DFT results

LAK on r2SCAN geometries run on Ga-Zn-O in the amorphous phase (Ga:Zn at. ratio 1:2), Zn atom (bonded to 4 O; 2.45 Å from the defect) at interstitial H (charge -1; as a hydroxyl; nearest metals Zn at 2.4 Å, Zn at 2.4 Å, Zn at 2.4 Å, Zn at 2.7 Å and Ga at 2.9 Å) (remark: such values missed their lab check; a learned potential made the glass; it may ionize in a larger cell; metals trap two of the electrons, and in HSE06 such forms are almost never as stable as charge +1; includes a lasting rearrangement of the glass) finished: zinc-67 quadrupolar coupling C_Q = -26.2 MHz
LAK on r2SCAN geometries run on amorphous phase of In-Ga-Zn-O with 5:1:6 cation stoichiometry, Zn atom (bonded to 4 O; 3.66 Å from the defect) at interstitial H (charge -1; as a hydroxyl; nearest metals Zn at 2.5 Å, Zn at 2.6 Å, Ga at 2.6 Å, Zn at 2.7 Å and Zn at 3.0 Å) (remark: such values missed their lab check; a learned potential made the glass; it may ionize in a larger cell; metals trap two of the electrons, and in HSE06 such forms are almost never as stable as charge +1; includes a lasting rearrangement of the glass) finished: zinc-67 quadrupolar coupling C_Q = 25.2 MHz
r²SCAN run on amorphous In-Zn oxide (In:Zn = 1:5), Zn atom (bonded to 4 O; 2.49 Å from the defect) at interstitial H (charge -1; as a hydroxyl; nearest metals Zn at 2.4 Å, Zn at 2.5 Å, Zn at 2.7 Å, Zn at 2.8 Å and Zn at 2.8 Å) (remark: such values missed their lab check; a learned potential made the glass; it may ionize in a larger cell; metals trap two of the electrons, and in HSE06 such forms are almost never as stable as charge +1) finished: zinc-67 quadrupolar coupling C_Q = -15.1 MHz, quadrupolar asymmetry parameter ηQ = 0.27
LAK on r2SCAN geometries run on amorphous phase of In-Ga-Zn-O with 1:4:1 cation stoichiometry, Zn atom (bonded to 4 O at 1.97 to 2.04 Å), defect-free, melt-quenched sample 6 (remark: such values missed their lab check; a learned potential made the glass) finished: zinc-67 quadrupolar coupling C_Q = 31.1 MHz
LAK on r2SCAN geometries run on In-Zn-O in the amorphous phase (In:Zn at. ratio 1:2), Zn atom (bonded to 4 O at 1.96 to 2.06 Å), defect-free, melt-quenched sample 3 (remark: such values missed their lab check; a learned potential made the glass; the sign means little, as η is near 1) finished: zinc-67 quadrupolar coupling C_Q = 11.8 MHz
HSE06 on r2SCAN geometries run on amorphous Ga-Zn oxide (Ga:Zn = 1:5), Zn atom (bonded to 4 O; 3.15 Å from the defect) at an O vacancy (charge 0; the missing O was bonded to 1 Ga and 2 Zn; nearest metals Zn at 1.6 Å, Zn at 1.6 Å, Ga at 1.6 Å, Zn at 3.2 Å and Zn at 3.4 Å) (remark: such values missed their lab check; a learned potential made the glass; the sign means little, as η is near 1) finished: zinc-67 quadrupolar coupling C_Q = -23.1 MHz
r2SCAN with semicore states run on In-Zn-O in the amorphous phase (In:Zn at. ratio 1:3), Zn atom (bonded to 4 O at 1.93 to 2.02 Å), defect-free, melt-quenched sample 6 (remark: such values missed their lab check; a learned potential made the glass) finished: zinc-67 quadrupolar coupling C_Q = 13.8 MHz
LAK on r2SCAN geometries run on Ga-Zn-O in the amorphous phase (Ga:Zn at. ratio 1:1), Zn atom (bonded to 4 O; 3.65 Å from the defect) (the higher in coupling of 2 such) at interstitial H (charge +1; as a hydroxyl; nearest metals Ga at 2.4 Å, Zn at 2.4 Å, Ga at 3.0 Å, Zn at 3.1 Å and Zn at 3.5 Å) (remark: such values missed their lab check; a learned potential made the glass) finished: zinc-67 quadrupolar coupling C_Q = 16.3 MHz
r²SCAN run on amorphous In-Ga-Zn oxide (In:Ga:Zn = 2:1:3), Zn atom (bonded to 4 O; 2.62 Å from the defect) at an O vacancy holding one H (charge +1; as H on metal; the missing O was bonded to 1 In and 2 Zn; nearest metals Zn at 1.8 Å, In at 2.0 Å, Zn at 2.6 Å, Zn at 3.4 Å and Zn at 3.4 Å) (remark: such values missed their lab check; a learned potential made the glass) finished: zinc-67 quadrupolar coupling C_Q = 26.7 MHz, quadrupolar asymmetry parameter ηQ = 0.83
LAK on r2SCAN geometries run on Ga-Zn-O in the amorphous phase (Ga:Zn at. ratio 2:1), Zn atom (bonded to 3 O and 1 H; to 4 O without the defect; 1.90 Å from the defect) at interstitial H (charge -1; as H on metal; nearest metals Ga at 1.6 Å, Zn at 1.9 Å, Ga at 3.0 Å, Ga at 3.3 Å and Ga at 3.6 Å) (remark: such values missed their lab check; a learned potential made the glass; usually not the lowest form at this charge; includes a lasting rearrangement of the glass) finished: zinc-67 quadrupolar coupling C_Q = 35.5 MHz
HSE06 on r2SCAN geometries run on amorphous In-Ga-Zn oxide (In:Ga:Zn = 1:3:6), Zn atom (bonded to 4 O; 3.50 Å from the defect) at an O vacancy holding one H (charge -1; as H on metal; the missing O was bonded to 1 Ga and 3 Zn; nearest metals Zn at 1.5 Å, Ga at 1.7 Å, Zn at 2.0 Å, Zn at 2.3 Å and Ga at 3.4 Å) (remark: such values missed their lab check; a learned potential made the glass; metals trap two of the electrons, and in HSE06 such forms are almost never as stable as charge +1) finished: zinc-67 quadrupolar coupling C_Q = 31.3 MHz
HSE06 on r2SCAN geometries run on amorphous phase of In-Ga-Zn-O with 5:1:3 cation stoichiometry, Zn atom (bonded to 4 O; 3.36 Å from the defect) at interstitial H (charge -1; as H on metal; nearest metals In at 1.8 Å, In at 2.0 Å, Zn at 2.5 Å, Zn at 2.7 Å and In at 2.9 Å) (remark: such values missed their lab check; a learned potential made the glass; usually not the lowest form at this charge) finished: zinc-67 quadrupolar coupling C_Q = -22.5 MHz
LAK on r2SCAN geometries run on amorphous phase of In-Ga-Zn-O with 1:1:2 cation stoichiometry, Zn atom (bonded to 3 O and 1 H; to 4 O without the defect; 1.89 Å from the defect) at an O vacancy with one H 3.4 Å away (charge -1; as H on metal; the missing O was bonded to 1 Ga and 3 Zn; the metals nearest to the vacant site are Zn at 1.5 Å, Ga at 1.6 Å, Zn at 2.8 Å, Zn at 3.3 Å and Zn at 3.4 Å) (remark: such values missed their lab check; a learned potential made the glass; metals trap two of the electrons, and in HSE06 such forms are almost never as stable as charge +1) finished: zinc-67 quadrupolar coupling C_Q = 29.6 MHz